First-principles data

PBEsol run on CrTiN [P4/nmm], (100) facet, 7.3 Å film (remark: doubtful) finished: work function φ = 3.7 eV
PBEsol run on Zn2ZrY, (110)-oriented film, about 7 Å thick (on the ordered crystal's own axes) finished: work function φ = 3.7 eV
PBEsol run on GaPt2Mg4Ge [P-6m2], (11-20) facet, 6.5 Å film finished: work function φ = 4.1 eV
PBEsol run on CoIrTi6 [I4/mmm], (100) facet, 6.4 Å film finished: work function φ = 4.1 eV
r²SCAN run on La2Rh2Pd [P4/mbm], (101) surface, 12.0 Å film finished: work function φ = 2.7 eV
LDA run on AlCaSi [I41md], (100) facet, 8.4 Å film finished: work function φ = 3.9 eV
optPBE-vdW run on IrV8 [I4/mmm], (110) facet, 18.8 Å film finished: work function φ = 4.9 eV
HISS run on GaY6As2 [P-62m], (10-10) facet, 20.3 Å film finished: work function φ = 2.9 eV
AM05 run on Co2Cr [Cmcm], (010) facet, 12.8 Å film finished: work function φ = 4.8 eV
PBEsol+D3(BJ) run on Ag3AuMg [Cmcm], (110) facet, 7.9 Å film (remark: doubtful: the k-mesh, or the interpolation on it, may be too coarse) finished: work function φ = 4.2 eV
r²SCAN run on Ga2InAuLa [Imm2], (100) facet, 8.7 Å film finished: work function φ = 4.0 eV
PBEsol run on BiAu2BaSb [P4/nmm], (100) facet, 4.9 Å film finished: work function φ = 3.4 eV
HISS run on Au2ZrMg3 [Pmc21], (110) facet, 8.1 Å film finished: work function φ = 3.7 eV
r2SCAN+rVV10 run on NiCo6Ti5 [Immm], (001) facet, 17.8 Å film finished: work function φ = 4.5 eV
HSE12s+SOC run on ordered Ta0.5Nb0.5Mo [Cmm2], (100) facet, 9.5 Å film finished: work function φ = 3.6 eV
r²SCAN run on Hf2FeIn [P4/mmm], (110) surface, 10.7 Å film finished: work function φ = 4.2 eV
HSE12 run on HfSc2B6 [P6/mmm], (10-10) facet, 9.4 Å film finished: work function φ = 3.8 eV
PBEsol run on BaRh2Zn2 [I4/mmm], (100) surface, 9.0 Å film finished: work function φ = 3.7 eV
PBEsol run on HfNb2Si2 [P4/mbm], (101) surface, 10.8 Å film finished: work function φ = 3.8 eV
PBEsol run on Ge2Te3 [R-3m], (11-20) surface, 4.1 Å film finished: work function φ = 5.0 eV
PBEsol run on Ru2NdGe2 [I4/mmm], (100) facet, 4.2 Å film finished: work function φ = 4.3 eV
HISS run on Y5Te [P4/mmm], (110) facet, 13.4 Å film finished: work function φ = 2.9 eV
rev-vdW-DF2 run on MgLaZn2In [I-4m2], (100) surface, 8.8 Å film finished: work function φ = 3.8 eV
HSE06 run on Zn4Au3Mg [C2/m], (010) facet, 3.6 Å film (remark: doubtful) finished: work function φ = 4.1 eV
PBEsol run on Mo4W4Ta, (100)-oriented film, about 10 Å thick (on the ordered crystal's own axes), with Nb for the outermost Mo finished: work function φ = 4.1 eV
BEEF-vdW run on Sn4AuNi2 [R-3m], (11-20) facet, 4.2 Å film finished: work function φ = 4.6 eV
r²SCAN run on CuPdLa2Ge2 [P-6m2], (11-20) facet, 4.3 Å film finished: work function φ = 3.8 eV
PBEsol run on MoZrO4 [Cmmm], (100) facet, 6.7 Å film finished: work function φ = 4.6 eV
HISS run on MgTaPt2, (110) film, about 12 Å thick finished: work function φ = 4.5 eV
SCAN+rVV10 run on ZrAg4 [Immm], (001) surface, 14.5 Å film finished: work function φ = 3.6 eV
r²SCAN run on Sn2IrRhBa [P4/nmm], (100) facet, 6.9 Å film finished: work function φ = 3.6 eV
PBEsol run on GaAg6Au5, (001)-oriented film, about 12 Å thick ({110} on the underlying tetragonal axes) finished: work function φ = 4.8 eV